Computed values

Within DFT (PBEsol), Mo<sub>5</sub>V<sub>3</sub> (Cmmm) is found to have an E<sub>f</sub> of -0.12 eV atom⁻¹.

Mn<sub>2</sub>CuGa (F-43m) was studied in RPA@PBEsol (remark: doubtful: it includes the strain energy of another functional's geometry), where its E<sub>f</sub> equals -0.12 eV atom⁻¹.

Al<sub>8</sub>Ge (I4/mmm) was studied in DFT (PBEsol), where its E<sub>f</sub> equals 0.02 eV atom⁻¹.

PdV2AsTe (P21/m) was studied in DFT (PBEsol), where its E<sub>f</sub> equals -0.30 eV atom⁻¹.

Within PET-OMat-S (machine-learned potential), LaCr<sub>2</sub>SiGeC (P4mm) is found to have an E<sub>f</sub> of -0.42 eV atom⁻¹.

Within RPA@PBEsol, Nb<sub>2</sub>Co<sub>3</sub>Al (P4/mmm) (remark: doubtful: it includes the strain energy of another functional's geometry) is found to have an E<sub>f</sub> of -0.18 eV atom⁻¹.

La2Y2PtCu3 (Cm) was studied in MACE-MPA-0 (machine-learned potential), where its E<sub>f</sub> equals -0.47 eV atom⁻¹.

MgCd<sub>2</sub>HgS<sub>4</sub> (I-42m) was studied in MACE-MPA-0 (machine-learned potential), where its E<sub>f</sub> equals -0.71 eV atom⁻¹.

Within DFT-LDA, HfMnPtRh (F-43m) (remark: doubtful: it includes the strain energy of another functional's geometry) is found to have an E<sub>f</sub> of -0.50 eV atom⁻¹.

Within SOGGA, Hf<sub>2</sub>FeNi<sub>9</sub> (P4/mmm) (remark: doubtful: it includes the strain energy of another functional's geometry) is found to have an E<sub>f</sub> of -0.36 eV atom⁻¹.

TlLiIrCl<sub>6</sub> (P312) was studied in MACE-MPA-0 (machine-learned potential) (remark: doubtful: it relaxed to a cell whose proportions differ from the given one's by over 8%), where its E<sub>f</sub> equals -1.02 eV atom⁻¹.

NbMn2Te6 (C2/m) was studied in r2SCAN+rVV10 (remark: doubtful: it relaxed to a cell whose proportions differ from the given one's by over 8%), where its E<sub>f</sub> equals -0.42 eV atom⁻¹.